First-principles data

Crystal; System; Functional; Remark; Passivation reaction energy (negative if exothermic) exchanging atoms with fcc Al and Si (Fermi level at mid-gap of Al0.25Ga0.75N) [eV]
Al_Si substituent at a Si dangling-bond site with three N back-bonds near the Si₃N₄/polar-Al₀.₂₅Ga₀.₇₅N interfaces; amorphous Si₃N₄ on Al₀.₂₅Ga₀.₇₅N(000-1) (N face), interface no. 2, 1.0 Å from the interface into the Si₃N₄; HISS; "one site in one model; a hybrid's energy for a metal is a doubtful reference; not checked against measurements"; -0.73